Calculated properties

ωB97M-V//ωB97X-D3(BJ) predicts that gaseous Ru(CO)(N2) (name: carbonyl(dinitrogen)ruthenium) (remark: not checked against measurements) has a vertical ionization energy of 7.48 eV and an AIE of 7.26 eV.

B2GP-PLYP-D3(BJ)//ωB97X-D3(BJ) gives gaseous Rh(Me-amd)(CO) (name: carbonyl(N,N'-dimethylacetamidinato)rhodium) (remark: not checked against measurements; an electronic state is unsure) a vertical ionization energy of 7.39 eV.